Simulation summary

reaction Mo(PhEt)2* → Mo(PhEt)* + PhEt* on Mo(110) precovered with 9.1 H per nm², 1.75 nm² cell, PhEt: ethylbenzene
functional: harmonic transition-state theory on rev-vdW-DF2
remark: this method missed its lab check on clean surfaces' barriers; the path may rise further; any barrier to entering the layer is left out; only an estimate, as no saddle converged; may be too fast, as any rise to the separated fragments isn't counted
log10 of the unblocked reaction probability per gas-surface encounter at 300 °C (no blocking by the layer): 0.0

reaction (CH3)2NNH2* → N(CH3)2* + NH2* on Ru(0001) precovered with 1.9 (EtCp) per nm², 1.59 nm² cell
functional: harmonic transition-state theory on optB88-vdW//rev-vdW-DF2
remark: the same calculation in rev-vdW-DF2 missed its lab check on clean surfaces' barriers; any barrier to entering the layer is left out; may be too fast, as any rise to the separated fragments isn't counted
log10 of the unblocked reaction probability per gas-surface encounter at 300 °C (no blocking by the layer): 0.0

elementary step RhCl(CO)2* → RhCl(CO)* + CO* on Rh(111) at an Cl precoverage of 6.0 nm⁻², 1.01 nm² cell
functional: harmonic transition-state theory on RPBE//rev-vdW-DF2
remark: any barrier to entering the layer is left out; may be too fast, as any rise to the separated fragments isn't counted
log10 of the unblocked reaction probability per gas-surface encounter at 300 °C (no blocking by the layer): -6.2